[DFT-r2SCAN] S20 V11 (space group C2/m) (remark: the magnetic order is undecided): magnetic moment = 0.5 Bohr magnetons per atom
[r²SCAN+rVV10] B3 C3 Li1 Mg1 (space group P6322): volumetric mass density = 2.39 g/cc, formation energy with respect to competing phases = 32 meV per atom, E_coh per atom = 5.96 eV atom⁻¹
[r²SCAN+rVV10, against HSE06's band edges] C13 Co4 Ge1 O13 (space group P-1), carbon-site boron (B_C): deepest defect level measured from the nearest band edge = 1.25 eV, donor energy level below the bottom of the conduction band = 2.87 eV, acceptor transition level relative to the valence band maximum = 1.25 eV, classical capture barrier = 1.58 eV, acceptor PL peak energy = 1.55 eV
[DFT-r2SCAN] Y4RhSe3 (space group I4/mmm): mean atomic volume = 24 Å³ per atom